r2SCAN meta-GGA gives a Ga vacancy with added 2 H near the interface of Al2O3 on As-terminated In0.5Ga0.5As(001) (in the In$_{0.5}$Ga$_{0.5}$As, 5.4 Å away from interface 1 with Al$_2$O$_3$, top (001) face, arsenic termination) (remark: one site in one model; this method missed its lab check) a length of the As-H bond, charge -1 of 1.521 angstrom, a harmonic ν(As-H) at charge state -1 of 2066 cm^-1, an anharmonic As-H stretch LVM frequency, charge state -1 of 1943 cm^-1, a harmonic As–²H stretching frequency, charge state -1 of 1471 cm^-1 and an anharmonic stretch wavenumber of the As-D bond, charge -1 of 1409 cm^-1.